Pb2ZrTiO6 (No. 160) | vdW-DF-cx | energy relative to the Pmm2 structure -6.78 meV/atom